crystal; space group; method; net magnetic moment μ [μB per atom]
Mg2PbP2; P6_3/mmc; r²SCAN; 0.00
AcGa2H; P3m1; r²SCAN; 0.00
GaGe2Sb; R3m; r²SCAN; 0.00
Rb2Pd(CN)4; P-1; HSE; 0.00
BaNiSi3; I4mm; r²SCAN; 0.00
Ca2H3I; P-3m1; r²SCAN+rVV10; 0.00
Pd3Al2Ge4; I4/mcm; r²SCAN; 0.00
bismuth thioiodide; Pmmn; r²SCAN+rVV10; 0.00